crystal	symmetry	case	theory	remark	result
CdGeMg<sub>2</sub>O<sub>4</sub>	Pmm2	-	HSE06	-	calculated bandgap energy 0.70 eV
AgCaSe<sub>2</sub>	P4/mmm	-	SevenNet-l3i5 (machine-learned potential)	-	lowest optical phonon frequency at Γ (imaginary shown as negative) 42.89 cm-1
Ga<sub>2</sub>Al<sub>5</sub>P<sub>6</sub>As	R3m	at 2 GPa	r²SCAN	-	hole conductivity effective mass (directional harmonic mean) 0.403 m₀
SiSb<sub>4</sub>Te<sub>7</sub>	P-3m1	-	r²SCAN	doubtful: the gap is so narrow that the bands may be inverted	hole conductivity effective mass (directional harmonic mean) 0.054 m₀
Mg2CoAl	P63/mmc	-	LDA	-	DOS within ~0.2 eV of E<sub>F</sub> 0.763 states/eV per atom
ordered Ga<sub>0.8</sub>Al<sub>0.2</sub>P	I-4m2	at 1.5 GPa	HSE06	-	threshold energy for strong absorption (10 per micrometer) 3.596 eV; spectral reflectance at 589 nm 26.50 %; index of refraction at 589 nm 3.122; imaginary refractive index (589 nm) 0.000; imaginary refractive index (193 nm) 2.984
Pb<sub>5</sub>SnS<sub>3</sub>Te<sub>3</sub>	Cm	-	PBEsol	-	mean first-shell distance ⟨R⟩ for the Pb site 3.057 Å
YSiGe	P6<sub>3</sub>/mmc	-	sX-LDA	doubtful	DOS within ~0.2 eV of E<sub>F</sub> 0.512 states/eV per atom
fergusonite-type europium orthotantalate	-	-	r²SCAN	-	max. atomic spin moment m<sub>s</sub> 5.850 μB
Al<sub>2</sub>CuMo	P4/mmm	+2.4% biaxial strain in the (100) plane	PET-MAD-S 1.6 (machine-learned potential)	-	average volume per atom 14.1 Å³ per atom
Al<sub>3</sub>Ir<sub>2</sub>Mn	P4/mmm	-1.2% biaxial strain in the (110) plane	optB86b-vdW	-	net magnetization 0.25 μ_B/atom
AlCoRuTi	Pmmm	-	LDA	without LO-TO splitting	maximum zone-center phonon frequency (no LO-TO splitting) 407 cm-1
PbSrBa<sub>2</sub>S<sub>4</sub>	P2/m	-	r²SCAN	-	calculated direct gap E<sub>g</sub>,dir 2.826 eV
BaNiO3	Pm-3m	-	HSE12s	-	net magnetization 0.00 μ_B/atom
AgSbO<sub>2</sub>	R-3m	-	r2SCAN+D3(BJ)	-	calculated bandgap energy 0.00 eV
27H-SiC	-	-0.5% uniaxial strain along [11-20]	r2SCAN+D4	-	strain-induced change in total energy 0.406 meV atom⁻¹; longitudinal stress in uniaxial tension (+) or compression (−) -2.542 GPa